Simulation summary

Calculations on amorphous TaB$_{2}$ with one Ta atom replaced by Au (mean of the per-site values) with PBEsol on r²SCAN geometries (remark: not checked against measurements; a learned potential made the glass; some hops end in hardly any well; sites were chosen for an easy hop of the host's atom) yield an E$_{m}$ into a neighbouring V_Ta of 0.37 eV.